First-principles data

Crystal	Case	Theory	Remark	Result
amorphous phase of In-Ga-Zn-O with 3:1:1 cation stoichiometry	In atom (bonded to 6 O at 2.07 to 2.36 Å), pristine, quenched model 2	r²SCAN with semicore states	such values missed their lab check, which had only other elements; a learned potential made the glass	C_Q (e²qQ/h) of ¹¹⁵In 219 MHz
amorphous indium-zinc oxide (1:3 In:Zn)	In atom (bonded to 5 O at 2.08 to 2.33 Å), pristine, quenched model 3	r²SCAN	such values missed their lab check, which had only other elements; a learned potential made the glass	C_Q (e²qQ/h) of ¹¹⁵In -272 MHz; asymmetry parameter of the nuclear quadrupole interaction 0.07
amorphous InGaZnO4 of low density (5.24 g/cm³)	In atom (with a share of the trapped electrons; neighbours O at 2.12, 2.14, 2.39 and 2.43 Å; nearest metal Ga at 2.64 Å; 1.92 Å from the defect) at an O vacancy (charge 0; the missing O was bonded to 1 In, 1 Ga and 2 Zn; nearest metals Ga at 1.5 Å, In at 1.9 Å, Zn at 2.4 Å, Zn at 2.5 Å and Zn at 3.6 Å)	r²SCAN	such values missed their lab check, which had only other elements; a learned potential made the glass	C_Q (e²qQ/h) of ¹¹⁵In -364 MHz; asymmetry parameter of the nuclear quadrupole interaction 0.55
amorphous-phase In₂O₃	In atom (bonded to 6 O; to 5 O without the defect; 2.61 Å from the defect) at interstitial H (charge -1; as a hydroxyl; nearest metals In at 2.6 Å, In at 2.7 Å, In at 3.0 Å, In at 3.1 Å and In at 3.2 Å)	LAK on r²SCAN geometries	such values missed their lab check, which had only other elements; a learned potential made the glass; it may ionize in a larger cell; metals trap two of the electrons, and in HSE06 such forms are almost never as stable as charge +1; includes a lasting rearrangement of the glass	C_Q (e²qQ/h) of ¹¹⁵In 123 MHz
amorphous phase of In-Ga-Zn-O with 2:1:3 cation stoichiometry	In atom (with a share of the trapped electrons; neighbours O at 2.07, 2.19, 2.24 and 2.34 Å; nearest metal In at 2.98 Å; 3.42 Å from the defect) at an O vacancy holding one H (charge -1; as H on metal; the missing O was bonded to 2 In and 1 Zn; nearest metals Zn at 1.8 Å, In at 2.1 Å, In at 2.3 Å, In at 3.3 Å and In at 3.4 Å)	HSE06 on r²SCAN geometries	such values missed their lab check, which had only other elements; a learned potential made the glass; metals trap two of the electrons, and in HSE06 such forms are almost never as stable as charge +1; includes a lasting rearrangement of the glass; the sign means little, as η is near 1	C_Q (e²qQ/h) of ¹¹⁵In -237 MHz; asymmetry parameter of the nuclear quadrupole interaction 0.90
amorphous phase of In-Ga-Zn-O with 2:1:1 cation stoichiometry	In atom (bonded to 5 O; 3.63 Å from the defect) at interstitial H (charge -1; as a hydroxyl; nearest metals Zn at 2.5 Å, Zn at 2.6 Å, Ga at 2.7 Å, In at 2.8 Å and Ga at 3.0 Å)	r²SCAN	such values missed their lab check, which had only other elements; a learned potential made the glass; the structure isn't a minimum in HSE06; metals trap two of the electrons, and in HSE06 such forms are almost never as stable as charge +1; includes a lasting rearrangement of the glass; the sign means little, as η is near 1	C_Q (e²qQ/h) of ¹¹⁵In 170 MHz; asymmetry parameter of the nuclear quadrupole interaction 0.96
amorphous indium-zinc oxide (1:1 In:Zn)	In atom (bonded to 6 O; 2.80 Å from the defect) at interstitial H (charge -1; as H on metal; nearest metals Zn at 1.6 Å, Zn at 1.8 Å, In at 2.6 Å, In at 2.8 Å and Zn at 3.2 Å)	HSE06 on r²SCAN geometries	such values missed their lab check, which had only other elements; a learned potential made the glass; usually not the lowest form at this charge; includes a lasting rearrangement of the glass; the sign means little, as η is near 1	C_Q (e²qQ/h) of ¹¹⁵In 95 MHz
amorphous phase of In-Ga-Zn-O with 3:1:2 cation stoichiometry	In atom (bonded to 5 O; 2.98 Å from the defect) at interstitial H (charge +1; as a hydroxyl; nearest metals Zn at 2.4 Å, In at 2.5 Å, In at 2.7 Å, Ga at 3.0 Å and In at 3.0 Å)	LAK on r²SCAN geometries	such values missed their lab check, which had only other elements; a learned potential made the glass	C_Q (e²qQ/h) of ¹¹⁵In -186 MHz
amorphous indium-gallium oxide (3:1 In:Ga)	In atom (bonded to 6 O at 2.07 to 2.35 Å), pristine, quenched model 1	LAK on r²SCAN geometries	such values missed their lab check, which had only other elements; a learned potential made the glass	C_Q (e²qQ/h) of ¹¹⁵In 233 MHz
amorphous phase of In-Ga-Zn-O with 2:1:2 cation stoichiometry	In atom (bonded to 5 O at 2.06 to 2.34 Å), pristine, quenched model 4	r²SCAN with semicore states	such values missed their lab check, which had only other elements; a learned potential made the glass	C_Q (e²qQ/h) of ¹¹⁵In -215 MHz
amorphous phase of In-Ga-Zn-O with 5:1:6 cation stoichiometry	In atom (bonded to 5 O at 2.08 to 2.29 Å) (the higher in coupling of 2 such), pristine, quenched model 1	HSE06 on r²SCAN geometries	such values missed their lab check, which had only other elements; a learned potential made the glass	C_Q (e²qQ/h) of ¹¹⁵In 348 MHz
amorphous phase of In-Ga-Zn-O with 10:1:1 cation stoichiometry	In atom (bonded to 4 O; to 5 O without the defect; 2.25 Å from the defect) at an O vacancy (charge 0; the missing O was bonded to 3 In; nearest metals In at 1.4 Å, In at 2.1 Å, In at 2.2 Å, In at 3.2 Å and In at 3.6 Å)	LAK on r²SCAN geometries	such values missed their lab check, which had only other elements; a learned potential made the glass	C_Q (e²qQ/h) of ¹¹⁵In -276 MHz